Computed values

crystal, system, functional, remark, "core-level Ni 2p3/2 binding energy (from the Fermi level, calibrated to one measured line) [eV]"
uncovered (111) face of nickel, "surface Ni atom (bonded to 9 Ni, and to Cl of the adsorbate; level with the adsorbate-free surface's top heavy atom; one of 7 alike) beside the adsorbed product of the step MoCl5 → MoCl4* + Cl*, coverage 1.20 per nm²", r²SCAN ΔSCF on r²SCAN+rVV10 geometries, "its lab check passed, but had no case like this; its calibration, in a metal, may not carry over; the product may have lower forms; about the mean of a spin-split line", 851.75